Calculated properties

According to r2SCAN+rVV10, isopropoxodimethylaluminium adsorbed on a full inhibitor layer of acetic acid (bound by AcOH → C2H3O2* + ½ H2; 7.6 per nm²), less one molecule per cell, on bare Ru(0001) surface (1.57 nm² cell) (remark: the inhibitors move aside, over an unknown barrier) has a closest C···Ru contact, C of the molecule to Ru of the surface of 2.41 angstrom, a shortest distance from the molecule's Al to an inhibitor's O of 1.78 angstrom, a precursor Al height above the top non-hydrogen atom of the undisturbed layer of -0.2 angstrom and a q<sub>Bader</sub> of the adsorbed molecule of 0.35 e.